r²SCAN gives the (010) surface of K3Bi2V3O12 (C2/c) a specific surface energy of 0.39 J/m^2.
r²SCAN predicts that the (110) surface of Ti2PoO6 (C2/m) (remark: perhaps lowered by a distortion) has a specific surface energy of 0.69 J/m^2.
r²SCAN predicts that the (-111) surface of Fe3CoSi4 (P1) has a specific surface energy of 2.12 J/m^2.
r²SCAN predicts that a (100)-oriented surface of tetragonal YCoN (No. 131) has a specific surface energy of 1.91 J/m^2.
r2SCAN+rVV10 gives a (102)-oriented surface of chalcopyrite MgSiAs2 (No. 122) a specific surface energy of 0.87 J/m^2.
r2SCAN+rVV10 predicts that a (213)-oriented surface of tetragonal Ag2HgGeTe4 (No. 82) (remark: may be polar) has a specific surface energy of 0.43 J/m^2.
r²SCAN predicts that a (20-1)-oriented surface of monoclinic NbP2 (No. 12) has a specific surface energy of 1.49 J/m^2.
r²SCAN gives the (110) surface of Li2MgGa (F-43m) a specific surface energy of 0.82 J/m^2.
r²SCAN predicts that a (100)-oriented surface of tetragonal YAg2Zn2GaTe2O12 (No. 142) (remark: may be polar) has a specific surface energy of 1.06 J/m^2.
r²SCAN gives the (114) surface of LiCuAl4 (I4/mmm) a specific surface energy of 0.90 J/m^2.
r2SCAN+rVV10 predicts that a (3-1-22)-oriented surface of trigonal Na6LiSc14As7S14 (No. 147) has a specific surface energy of 0.69 J/m^2.
GGA-PBEsol predicts that a (111)-oriented surface of A15 Mo3Ge (No. 223) has a specific surface energy of 2.94 J/m^2.
r²SCAN predicts that a (332)-oriented surface of tetragonal Ni2B (No. 140) (spin polarization neglected) has a specific surface energy of 2.54 J/m^2.
r²SCAN gives a (001)-oriented surface of tetragonal Ag2ZnGeS4 (No. 111) a specific surface energy of 0.45 J/m^2.
r²SCAN gives the (120) surface of KGeNbO5 (P21/c) a specific surface energy of 0.87 J/m^2.
r²SCAN predicts that a (20-1)-oriented surface of monoclinic Mg2SnTa2O9 (No. 15) has a specific surface energy of 1.24 J/m^2.